First-principles data

Mo(N(CH3)2)4 adsorbed on Mo(110) precovered with 3.4 N(CH3)2 per nm², surface cell area 1.75 nm² by r2SCAN+rVV10//rev-vdW-DF2 (remark: the same calculation in rev-vdW-DF2 missed its lab check on clean surfaces; an adsorbed state may be short-lived) → shift in adsorption energy vs. the clean surface (positive if weaker) 3.13 eV
atomic H adsorbed on Al-terminated θ-CuAl2(001) precovered with 2.2 acac per nm², 1.83 nm² cell, acac: acetylacetonate by RPBE//rev-vdW-DF2 (remark: the same calculation in rev-vdW-DF2 missed its lab check on clean surfaces; the layer has a lower arrangement that the search missed; the clean surface's cell may differ in width) → shift in adsorption energy vs. the clean surface (positive if weaker) -0.08 eV
SiH2I2 adsorbed on Si-terminated PtSi(011) (axes b < a < c) precovered with 3.8 CH2CHCH2 per nm², surface cell area 1.58 nm² by RPBE//rev-vdW-DF2 (remark: the same calculation in rev-vdW-DF2 missed its lab check on clean surfaces; it binds differently on the clean surface) → shift in adsorption energy vs. the clean surface (positive if weaker) 0.24 eV
CO2 adsorbed on Rh(111) precovered with 11.9 F per nm², 1.01 nm² cell by optB88-vdW//rev-vdW-DF2 (remark: the same calculation in rev-vdW-DF2 missed its lab check on clean surfaces; it binds differently on the clean surface) → shift in adsorption energy vs. the clean surface (positive if weaker) -0.22 eV
RuCp2 adsorbed on Ru(10-15) precovered with 1.8 (Cp) per nm², surface cell area 1.69 nm² by RPBE//rev-vdW-DF2 (remark: the same calculation in rev-vdW-DF2 missed its lab check on clean surfaces; an adsorbed state may be short-lived; it binds differently on the clean surface) → shift in adsorption energy vs. the clean surface (positive if weaker) 1.38 eV
N(CH3)2/MoSi2(112) adsorption system (tetragonal phase, Si-terminated, 14.5 Si/nm² preadsorbed), surface cell area 1.65 nm² by r2SCAN+rVV10//rev-vdW-DF2 (remark: the same calculation in rev-vdW-DF2 missed its lab check on clean surfaces; the surface itself rearranges; the search may have missed a lower arrangement of the layer; the clean surface's cell may differ in width) → shift in adsorption energy vs. the clean surface (positive if weaker) -0.09 eV
O2 on EtCp-precovered Ir(111) (1.2 EtCp/nm²), surface cell area 1.61 nm² by r2SCAN+rVV10//rev-vdW-DF2 (remark: the same calculation in rev-vdW-DF2 missed its lab check on clean surfaces; the clean surface's cell may differ in width) → shift in adsorption energy vs. the clean surface (positive if weaker) -0.16 eV
Al(CH3)2(ads) on NiAl(110) (Al/Ni-terminated, precovered with Cp at 2.4 × 10¹⁴ cm⁻²), surface cell area 1.64 nm² by rev-vdW-DF2 (remark: this method missed its lab check on clean surfaces; the search may have missed a lower arrangement of the layer; the clean surface's cell may differ in width) → shift in adsorption energy vs. the clean surface (positive if weaker) 0.04 eV
SiH3SiH2* on Si-terminated CoSi2(111) precovered with 16.1 Si*/nm², surface cell area 1.12 nm² by r2SCAN+rVV10//rev-vdW-DF2 (remark: the same calculation in rev-vdW-DF2 missed its lab check on clean surfaces; a bond is so stretched that an adsorbate may be little more than its pieces) → shift in adsorption energy vs. the clean surface (positive if weaker) 0.85 eV
Sc(CH3NC(CH3)NCH2) adsorbed on Al/Sc-terminated Al3Sc(111) precovered with 12.1 N per nm², surface cell area 1.16 nm² by rev-vdW-DF2 (remark: this method missed its lab check on clean surfaces; the surface itself rearranges; the layer rearranges into a lower form than its reference; the layer has a lower arrangement that the search missed; may include a further rebuilding of the surface; it binds differently on the clean surface) → shift in adsorption energy vs. the clean surface (positive if weaker) -2.85 eV
PF3 on Co/Si-terminated CoSi(100) with 15.4 preadsorbed Si atoms per nm², surface cell area 1.56 nm² by r2SCAN+rVV10//rev-vdW-DF2 (remark: the same calculation in rev-vdW-DF2 missed its lab check on clean surfaces; the layer is metastable; the slab's lower magnetic state isn't used; the clean surface's cell may differ in width; it binds differently on the clean surface) → shift in adsorption energy vs. the clean surface (positive if weaker) 1.90 eV
Ta(CH3O)5 adsorbed on Al-terminated Al3Ta(110) precovered with 17.2 Al per nm², 1.86 nm² cell by r2SCAN+rVV10//rev-vdW-DF2 (remark: the same calculation in rev-vdW-DF2 missed its lab check on clean surfaces; an adsorbed state may be short-lived) → shift in adsorption energy vs. the clean surface (positive if weaker) 1.36 eV